{"formula": "rhombohedral VSeS", "sg": "R3m, rhombohedral", "xc": "r2SCAN+rVV10", "calculated smallest direct band-gap energy Eg,dir [eV]": 0.73}
{"formula": "rhombohedral BiSb2Te4", "sg": "R-3m, rhombohedral", "xc": "rev-vdW-DF2", "mean atomic volume [Å^3/atom]": 33.0}
{"formula": "orthorhombic BeB2C2(010)", "sg": "Pmmn, orthorhombic", "xc": "band alignment in G0W0 (on r2SCAN's bands)", "G₀W₀ ionization energy (IE) of the lowest-energy facet [eV]": 4.74, "electron affinity χ at the G_0W_0 level [eV]": 3.40}
{"formula": "rhombohedral Ga2Zn3Cu4(11-20)", "sg": "R-3m, rhombohedral", "xc": "DFT (r2SCAN)", "E_vac − EF [eV]": 4.72}
{"formula": "monoclinic CdCu2GeTe3Se(010)", "sg": "Cm, monoclinic", "xc": "r2SCAN+rVV10", "surface formation energy [J m⁻²]": 0.64}
{"formula": "monoclinic In2Ag2Se3S", "sg": "C2, monoclinic", "case": "Bi incorporated on the Se sublattice (Bi_Se)", "xc": "the study of a defect in DD-RSH-CAM (with r2SCAN+rVV10's lattice and size correction)", "donor level below the CBM (DD-RSH-CAM) [eV]": 1.12, "acceptor charge transition level (CTL) of the defect above EV in DD-RSH-CAM [eV]": 1.33, "deepest defect level from the nearest band edge (DD-RSH-CAM) [eV]": 0.36}
{"formula": "tetragonal Ir2BaB2", "sg": "I4/mmm, tetragonal", "xc": "DFT (r2SCAN)", "E_f [eV/atom]": -0.61}
{"formula": "monoclinic Tc3Zr2Si4", "sg": "C2/c, monoclinic", "xc": "DFT (r2SCAN)", "mean energy for a set of vacant lattice sites [eV]": 1.71}
{"formula": "orthorhombic Pt15MnSe16", "sg": "Fmm2, orthorhombic", "xc": "DFT (r2SCAN)", "E_f [eV/atom]": -0.40}
{"formula": "cubic Pd5CuS8(210)", "sg": "F-43m, cubic", "xc": "DFT (r2SCAN)", "surface formation energy [J m⁻²]": 0.72}
{"formula": "rhombohedral Zr2BN(01-15)", "sg": "R-3m, rhombohedral", "xc": "DFT (r2SCAN)", "E_vac − EF [eV]": 3.15}
{"formula": "monoclinic U2La3O10", "sg": "C2/m, monoclinic", "xc": "hybrid DFT (HSE06)", "E_f [eV/atom]": -3.59}
{"formula": "RbInTe", "sg": "Cmcm", "case": "neutral In vacancy, In-rich", "xc": "r2SCAN+rVV10", "E_form [eV]": 1.51}
{"formula": "tetragonal CdMg4Te5(132)", "sg": "I-4, tetragonal", "xc": "r2SCAN+rVV10", "surface formation energy [J m⁻²]": 0.45}
{"formula": "tetragonal tantalum tetratelluride(110)", "sg": "P4/mcc, tetragonal", "xc": "DFT (PBEsol)", "E_vac − EF [eV]": 4.00}
{"formula": "orthorhombic Ba4AsBr5", "sg": "Immm, orthorhombic", "xc": "r2SCAN+rVV10", "mean atomic volume [Å^3/atom]": 39.6}
{"formula": "CdGaON", "sg": "Pca21", "xc": "DFT (r2SCAN)", "theoretical density [g/cm^3]": 6.55, "energy relative to the most stable decomposition products [meV/atom]": 50, "cohesion energy [eV/atom]": 3.79}
{"formula": "orthorhombic magnesium orthovanadate", "sg": "Cmce, orthorhombic", "case": "Rh incorporated on the vanadium sublattice (Rh_V)", "xc": "r2SCAN, against HSE06's band edges", "EC − ED [eV]": 3.36, "acceptor CTL w.r.t. VBM [eV]": 3.49, "depth ΔE of the deepest defect level from the closer of Ec and Ev [eV]": 1.60, "photon energy ħω_max at the maximum of the defect emission band [eV]": 2.58, "defect capture barrier Eb (classical) [eV]": 2.14}
{"formula": "tetragonal Ni5Co4", "sg": "I4/mmm, tetragonal", "xc": "DFT (r2SCAN)", "magnetic moment per atom [Bohr magnetons per atom]": 1.21}
{"formula": "monoclinic RbZn4B3O9", "sg": "P2/c, monoclinic", "xc": "DFT (r2SCAN)", "G [GPa]": 24, "Young's modulus E [GPa]": 64}
{"formula": "cubic Pb6GeO8", "sg": "F-43m, cubic", "xc": "HSE06 with spin-orbit coupling where it matters, over all directions", "effective mass of electrons [m₀]": 0.55}
{"formula": "tetragonal Sc2Sr3O6(101)", "sg": "I4/mmm, tetragonal", "xc": "DFT (r2SCAN)", "surface formation energy [J m⁻²]": 0.85}
{"formula": "tetragonal Ga6Y", "sg": "P4/nbm, tetragonal", "xc": "DFT (r2SCAN)", "theoretical density [g/cm^3]": 6.38, "energy relative to the most stable decomposition products [meV/atom]": -7, "cohesion energy [eV/atom]": 3.37, "density of states at the Fermi level [per eV per atom]": 0.14}
{"formula": "tetragonal Ni4ScP2", "sg": "P4_2/mnm, tetragonal", "xc": "DFT (LDA)", "E_f [eV/atom]": -0.94}
{"formula": "Ca2CuZn2P3", "sg": "P63/mmc", "xc": "DD-r2SCANH with spin-orbit coupling", "offset of the lowest direct gap above the band gap computed with DD-r²SCANH [eV]": 0.35}
{"formula": "monoclinic trivanadium heptaoxide", "sg": "C2/c, monoclinic", "xc": "r2SCAN+U", "G [GPa]": 50, "Young's modulus E [GPa]": 125}
{"formula": "orthorhombic PdLa", "sg": "Cmcm, orthorhombic", "xc": "DFT (r2SCAN)", "E_f [eV/atom]": -0.85, "lab value": "formation enthalpy -150 kJ/mol (298 K, high temperature calorimetry)"}
{"formula": "Pt15RuSe16", "sg": "Fmmm", "xc": "DFT (r2SCAN)", "magnetic moment per atom [Bohr magnetons per atom]": 0.00}
{"formula": "hexagonal Pd5Ba(11-21)", "sg": "P6/mmm, hexagonal", "xc": "DFT (r2SCAN)", "surface formation energy [J m⁻²]": 1.24}
{"formula": "Co3CdN", "sg": "Pm-3m", "case": "(111) surface", "xc": "DFT (r2SCAN)", "E_vac − EF [eV]": 4.90}
{"formula": "CuSn2Sb3", "sg": "Cc", "xc": "DFT (r2SCAN)", "mean atomic volume [Å^3/atom]": 31.7}
{"formula": "monoclinic Sn2Ba3As4", "sg": "P2_1/c, monoclinic", "xc": "r2SCAN+rVV10", "theoretical density [g/cm^3]": 5.34, "energy relative to the most stable decomposition products [meV/atom]": -30, "cohesion energy [eV/atom]": 3.89}